First-principles data

[r²SCAN] Ca₃Ge₂In₃Pd (P6̄2m): Re ε_r at 633 nm wavelength = 5.9, optical dielectric constant (imaginary part, 633 nm) = 30
[r²SCAN] BaLa₂Si₆ (P6/mmm): La NQCC (absolute value) = 8.24 MHz, La NQR frequency ν_NQR (highest line) = 1.76 MHz, zz component of the Si electric-field-gradient tensor in its principal axis system = -3.21 ×10²¹ V/m², EFG asymmetry parameter η at the Si site = 0.26
[r2SCAN+rVV10] CaSb₃Zn₃ (P6₃/m): imaginary dielectric function ε_2 (interband only) at 3 eV = 15, imaginary dielectric function ε_2 (interband only) at 5 eV = 6.9
[r2SCAN+U] synchysite C₂CaCeFO₆: valence-band separation E_v1 − E_v2 within the VBM spin channel = 0.00 eV, separation of the valence-band edges of the two spin channels = 2.09 eV
[r2SCAN+rVV10] SrPtAuBi2 (P21/m): formation energy per atom = -0.53 eV per atom
[r²SCAN] Ag₂La₃Pt₇ (R3̄m): reflectance at 450 nm = 53 %, reflectance at 550 nm = 57 %, reflectance at 633 nm = 59 %, reflectance at 650 nm = 58 %
[r2SCAN+rVV10] C6H8N2O3S (P21/c): ⟨q_Bader⟩(C) = 0.10 e, ⟨q_Bader⟩(H) = 0.34 e, ⟨q_Bader⟩(O) = -1.42 e, ⟨q_Bader⟩(N) = -1.23 e, ⟨q_Bader⟩(S) = 3.37 e
[r2SCAN shifted to the HSE06 gap] AsBaCdF (P4/nmm): ordinary refractive index at 589 nm = 3.33, refractive index n_c at 589 nm = 2.89
[r2SCAN+rVV10] BS₃Sn (P2₁/c): ⟨q_Bader⟩(Sn) = 1.10 e, ⟨q_Bader⟩(B) = 1.65 e, ⟨q_Bader⟩(S) = -0.92 e
[r2SCAN+rVV10] C₈H₁₀Ag₂N₆O₄S (C2/c): number of electrons in occupied 4d states per Ag atom = 9.9, silver 4d band centre (filled states only, valence band top at zero) = -1.86 eV, number of electrons in occupied 2p states per C atom = 2.4, carbon 2p band centre (filled states only, valence band top at zero) = -5.85 eV, number of electrons in occupied 2p states per O atom = 4.9, oxygen 2p band centre (filled states only, valence band top at zero) = -3.37 eV
[r2SCAN+U] LiO₃W (C2/m): electron effective mass = 5.50 mₑ
[r2SCAN+rVV10] C₁₇H₁₄O₆ (P1̄): cell volume per atom = 9.0 Å3/atom
[r2SCAN+rVV10] Cs2TeS3 (P21/c): number of electrons in occupied 5p states per Cs atom = 6.0, cesium 5p band centre (filled states only, valence band top at zero) = -7.41 eV, number of electrons in occupied 5s states per Te atom = 1.7, tellurium 5s band centre (filled states only, valence band top at zero) = -11.60 eV, number of electrons in occupied 5p states per Te atom = 3.2, number of electrons in occupied 3p states per S atom = 4.9
[r²SCAN] AgAu₆Pd (P4/mmm): bare plasma frequency ω_pl = 7.00 eV, Fermi velocity v_F (rms) = 10.7 ×10⁵ m/s, ρλ = 11.6 ×10⁻¹⁶ Ω m², minimum plasma frequency = 6.78 eV, ħω_p (max) = 7.10 eV, figure of merit ρλ along the optimal transport axis = 11.2 ×10⁻¹⁶ Ω m²
[r²SCAN] TaPdAu4 (C2/m): ⟨q_Bader⟩(Ta) = 1.67 e, ⟨q_Bader⟩(Pd) = -0.08 e, ⟨q_Bader⟩(Au) = -0.40 e
[r²SCAN] Ba₂InZn₇ (P4̄m2): wavelength at the reflectance minimum = 720 nm, reflectivity at the dip wavelength = 62 %